First-principles data

Crystal & System & Method & Remark & Segregation energy E_seg (zero: solute substituting in bulk TiSi2, negative: bound) [eV] \\
\hline
Ag substituting for Si at the (011) twin boundary in C54 TiSi2 & substituting for Si 2.0 Å from the boundary plane, one solute atom per 1.13 nm², with a the shortest axis and c the longest & r²SCAN & not checked against measurements & -0.27 \\